Simulation summary

| formula | symmetry | system | theory | remark | calculated electronic band gap [eV] |
|---|---|---|---|---|---|
| NiCo3SiGe(100) slab | Pmn21, no. 31 | 5.5 Å thick layer | HSE06 hybrid DFT | - | 0.00 |
| Ta3Hf2Si4(100) slab | P21/c, no. 14 | 12.8 Å thick layer | HSE06 hybrid DFT | - | 0.00 |
| ZnNiRuSc(110) slab | F-43m, no. 216 | 8.6 Å thick layer | HISS | - | 0.00 |
| SrIrZn2 | P63/mmc | - | r2SCAN+D3(BJ) | - | 0.00 |
| K2NaYCl6 | R-3 | - | HSE06 hybrid DFT | - | 6.73 |
| LaNiSnSi | Cmcm | (001) surface, 4.3 Å film | PBEsol+DMFT | - | 0.00 |
| Co3FeY2(10-10) slab | P63/mmc, no. 194 | 8.8 Å thick layer | r2SCAN meta-GGA | - | 0.00 |
| Ti2Si(100) slab | I4/mcm, no. 140 | 12.2 Å thick layer | HSE06 hybrid DFT | - | 0.00 |
| SnBeSb2(110) slab | I-42d, no. 122 | 10.7 Å thick layer | v2-sregTM | doubtful: the gap is so narrow that the bands may be crossed or inverted | 0.08 |
| In2Ga4SeS5 | Cm | - | r2SCAN+rVV10 | - | 1.54 |
| InNiCoSb | Pmma, no. 51 | - | HSE06 hybrid DFT | - | 0.00 |
| ordered PtSe1.8Te0.2 | Cm, no. 8 | isolated sheet, thickness of 2 layers | HSE06+D3(BJ) | - | 0.81 |
| CaGeO3(11-20) slab | R-3, no. 148 | 10.3 Å thick layer | r2SCAN meta-GGA | - | 3.77 |
| TiCoAl4 | Amm2 | - | HSE06 hybrid DFT | - | 0.00 |
| PtCoO3 | Cmmm, no. 65 | - | vdW-DF | - | 0.00 |
| NiSr2H5(100) slab | I4mm, no. 107 | 5.2 Å thick layer | HSE06 hybrid DFT | - | 0.00 |
| ordered In0.8Al0.2N | Cm, no. 8 | - | HISS | - | 1.86 |
| ordered Cd0.25Hg0.75S0.5Te0.5(11-20) slab | R3m, no. 160 | 4.4 Å thick layer | HSE06 hybrid DFT | - | 2.15 |
| Hf2ZnC | R-3m | (11-20) surface, 9.7 Å film | DFT-LDA | - | 0.00 |
| BaSr2CaSb2O | I4mm | (100) surface, 9.9 Å film | HSE06 hybrid DFT | - | 0.78 |
| CuGdO3(100) slab | Pnma, no. 62 | 12.5 Å thick layer | GGA-PBEsol | doubtful: the gap is so narrow that the bands may be crossed or inverted | 0.02 |
| BiRhCa(100) slab | Pnma, no. 62 | 14.6 Å thick layer | HSE06 hybrid DFT | - | 0.00 |
| Ag3TeS3 | P21/m, no. 11 | - | GGA-PBEsol | - | 0.00 |
| NbRb2O3F(100) slab | I4mm, no. 107 | 6.0 Å thick layer | HSE06 hybrid DFT | - | 2.65 |